[HSE03] tetragonal RuAl5 in I4/mcm, Al-site Si (2-fold site), 2.5% Si substitution: density of states within about 0.4 eV of the Fermi level = 0.368 states/eV per atom
[GGA-PBEsol] monoclinic Rb4Hg2O in C2/m: volume = 37.6 Å³ per atom
[GGA-PBEsol] rhombohedral Na4CdAs2 in R-3m, (11-20)-oriented surface, 7.7 Å thin film: electron affinity = 3.39 eV
[r²SCAN] monoclinic ZnCdHgS3 in Cc: transverse speed of sound in a polycrystal = 1.934 km/s, elastic Debye temperature = 226.3 K
[SevenNet-l3i5 (machine-learned potential)] D022 NbPd3 in I4/mmm, Pd-site Zn (site 2 of 2), sublattice concentration 1/27: substitution energy = 0.45 eV
[HSE] orthorhombic Fr4RbBr5 in Immm, (010)-oriented surface, 10.9 Å thin film: calculated band gap = 4.94 eV
[HISS] pyrite-type MgO2, (110)-oriented surface, 3.4 Å thin film: ionization energy = 7.83 eV
[HSE] Ir2CoAl4 in R-3m, (0001) surface, 19.9 Å film (remark: doubtful: it includes the strain energy of another functional's geometry): surface energy = 1.61 J/m²
[GGA-PBEsol] monoclinic Ba2CaMgPt4Ga4 in C2/m: calculated band gap = 0.00 eV
[DFT-LDA] Rb2NiSb2, slab cut parallel to the (100) plane, around 7 Å in thickness, indices relative to the ordered structure's axes, outermost Sb exchanged for Bi: electron affinity = 2.48 eV
[GGA-PBEsol] tetragonal YTi2Ga2 in I4/mmm, (100)-oriented surface, 8.0 Å thin film: surface energy = 1.78 J/m²
[r2SCAN+rVV10] trigonal PtSSe in P3m1, S-site P (site 3 of 4), 8.33% P substitution: density of states within about 0.4 eV of the Fermi level = 0.143 states/eV per atom
[GGA-PBEsol] SrCuAs, slab cut parallel to the (11-20) plane, around 8 Å in thickness, indices relative to the ordered structure's axes, outermost As exchanged for Sb: work function = 3.36 eV
[HSE] rhombohedral LaGaO3 in R-3c, Nd substituting for La, 1 in 6: calculated gap between filled and empty levels = 5.264 eV, net spin moment of the cell = 3 μB, largest spin moment on one atom = 2.903 μB
[HSEsol] monoclinic Mn2Fe4PdNi5 in P2/m, neutral vacant Fe site (next to 2 Fe, 2 Mn and 8 Ni), 24 atoms per supercell: density of states within about 0.4 eV of the Fermi level = 0.407 states/eV per atom, spin polarisation near the Fermi level = -44.33 %, net spin moment of the cell = 44.16 μB, largest spin moment on one atom = 3.950 μB
[MACE-MPA-0 (machine-learned potential)] tetragonal TaPt2 in I4/mmm, (110)-oriented surface, 11.9 Å thin film: surface energy = 1.77 J/m²
[DD-r2SCANH] cubic Rb2LiInF6 in Fm-3m, Rb-site Ca, sublattice concentration 1/8: calculated widest gap near the Fermi level = 6.035 eV, calculated gap between filled and empty levels = 4.232 eV, net spin moment of the cell = 1 μB, largest spin moment on one atom = 0.220 μB
[HSE] fergusonite LuNbO4 in C2/c, (010) surface, 10.8 Å film: ionization energy = 8.24 eV
[HSE] tetragonal ordered TiIn0.8Al0.2 in P4/mmm, (101)-oriented surface, 8.7 Å thin film: work function = 3.57 eV
[r²SCAN] orthorhombic ZrNb2C2 in Immm: density of states within about 0.2 eV of the Fermi level = 0.299 states/eV per atom
[GGA-PBEsol] tetragonal FeCo5Pt6 in P4/mmm: lattice constant a = 2.660 Å, lattice constant c = 22.07 Å
[DFT-LDA] K2NaCdF6 in I4/m, neutral H interstitial, 30-atom cell, from the pure elements (remark: doubtful: it includes the strain energy of another functional's geometry): formation energy = -3.92 eV
[MACE-MPA-0 (machine-learned potential)] tetragonal KNaSmNbO5 in P4/nmm, (100)-oriented surface, 8.5 Å thin film: surface energy = 0.75 J/m²
[r²SCAN] monoclinic Eu2CN2Cl2 in C2/m, (100)-oriented surface, 4.7 Å thin film: magnetic moment = 2.00 μB per atom